Calculated properties

[ωB97M-V//r2SCAN+rVV10] ScF3(100) at its sixfold site, reaction Sc* + 3 F* + 3 H(Me2amd)(g) → Sc vacancy + Sc(Me2amd)3(g) + 3 HF(g) (Me2amd = N,N'-dimethylacetamidinate) at a top Sc atom (originally bonded to 6 F), 1.62 nm² cell (remark: r2SCAN+rVV10 missed its lab check on which materials etch; includes a rearrangement of the surface; the vacancy's form may be peculiar to r2SCAN+rVV10): overall reaction energy per atom removed = 5.56 eV
[DFT-r2SCAN] AlSb (F-43m) with C replacing 3.12% of the Sb atoms (5.4×10²⁰ cm⁻³), periodic impurity array (q = 0), undoped r2SCAN+rVV10 latt. params., w/o SOC (remark: not checked against measurements): shift of the valence band edge on doping (aligned at the host's cores) = 0.052 eV, spectral weight kept by the valence band edge = 95 %, share of the valence band edge on C = 0.9 %, shift of the conduction band edge on doping (aligned at the host's cores) = -0.003 eV, spectral weight kept by the conduction band edge = 63 %, share of the conduction band edge on C = 4.7 %
[LC-ωPBE-D3(BJ)/SMD//B3LYP-D4] the aqueous cleavage of the Si-C bond of Si(OH)3-CH3 (a cluster model of a low-k organosilicate) by F⁻, no further explicit waters, etchant at 1 mol/L, associative path (remark: this method missed its lab check; B3LYP-D4 and ωB97M-V disagree, so the saddle may be misplaced; with so few waters the barrier may be far off): Gibbs energy barrier at 25 °C (largest rise from the reactants or any minimum reached first) = 129.0 kJ/mol, log10 of the Eyring rate per bond in s⁻¹ (25 °C, 1 mol/L of etchant) = -9.8
[DFT-r2SCAN] zinc-blende indium phosphide, P_In-P_In associate, defect charge of +2 (remark: such values missed their lab check, which had only other elements; one k-point can split like atoms by about 0.3 eV): initial-state In 3d binding-energy shift from the perfect crystal (one atom 3.4 Å from the defect's centre) = 0.92 eV, initial-state P 2p binding-energy shift from the perfect crystal (one atom 4.3 Å from the defect's centre) = 1.09 eV, initial-state P 2p binding-energy shift from the perfect crystal (one atom 4.4 Å from the defect's centre) = 0.95 eV, initial-state In 3d binding-energy shift from the perfect crystal (one atom 4.6 Å from the defect's centre) = 0.54 eV, initial-state In 3d binding-energy shift from the perfect crystal (mean over 2 atoms 5.4 Å from the defect's centre) = 0.49 eV, initial-state In 3d binding-energy shift from the perfect crystal (mean over 2 atoms 5.5 Å from the defect's centre) = 0.52 eV
[RPBE ΔSCF on r2SCAN+rVV10 geometries] adsorbate-free Cu(111), Cl atom (bonded to Al; Cl-Al 2.08 Å) of intact adsorbed Al2Cl6, adsorbed at a surface density of 1.14 × 10¹⁴ per cm² (remark: its lab check passed, but had no case like this; partly dissociated, with a bond stretched by over 18%; at best metastable, as a reacted form is lower; the hole is probably overscreened in this small cell; a charge-transfer final state, so the main line may lie higher): core-level Cl 2p3/2 binding energy (from the Fermi level, calibrated to one measured line) = 199.38 eV
[HSE06-D3(BJ)//r2SCAN+rVV10] otherwise clean AlAs(110) surface, reaction In(CH3)2* → InCH3* + CH3* (decomposition of an adsorbed fragment; the group's CH3 moves to a surface Al atom that is three or more bonds from its site, and its In atom bonds to a surface As atom that is two bonds from its site) at two bonded surface atoms (Al-CH3 and As-In(CH3)2), 1.36 nm² surface cell (remark: r2SCAN+rVV10 missed its lab check on barriers): activation barrier = 0.23 eV, reverse barrier = 0.20 eV
[DFT-HSE06] near-interface H_i at the In0.5Ga0.5As(110)/Al2O3 interface, 8.0 Å into the In0.5Ga0.5As from interface 2, the lower (110) face of In0.5Ga0.5As against Al2O3, bonded to 1 As at charge +1, bonded to 1 Ga at charge -1 (remark: one site in one model): net spin moment (charge state 0) = 1 μB, length of the H atom's shortest bond, to As (charge state 0) = 1.712 Å, intrinsic atomic orbital (IAO) charge of the H atom (charge state 0) = -0.06 e, largest Hirshfeld spin of one atom, on As (charge state 0) = 0.30 μB
[LAK on r2SCAN geometries] amorphous InGaZnO_x (In/Ga/Zn molar ratio 1/3/2), Zn atom (bonded to 4 O; 3.44 Å from the defect) at an O vacancy holding one H (charge -1; as H on metal; the missing O was bonded to 2 In, 1 Ga and 1 Zn; nearest metals Ga at 2.1 Å, In at 2.2 Å, Zn at 2.2 Å, In at 2.4 Å and Zn at 3.2 Å) (remark: such values missed their lab check; a learned potential made the glass; it may ionize in a larger cell; metals trap two of the electrons, and in HSE06 such forms are almost never as stable as charge +1): quadrupole coupling C_Q of ⁶⁷Zn = 24.7 MHz